{"compound": "Ta4NbC4", "space_group": "I4/m", "method": "r2SCAN", "formation energy [eV per atom]": -0.70}
{"compound": "Ba4TiN4", "space_group": "P-1", "method": "HSE06", "calculated smallest direct band-gap energy Eg,dir [eV]": 1.69, "calculated band-gap energy (incl. SOC) [eV]": 1.66}
{"compound": "NiTi4S8", "space_group": "C2/m", "method": "r2SCAN", "volume [Å3/atom]": 17.6}
{"compound": "Fe5Ni2ZnSb16", "space_group": "P2/m", "method": "r2SCAN", "bulk elastic modulus [GPa]": 71}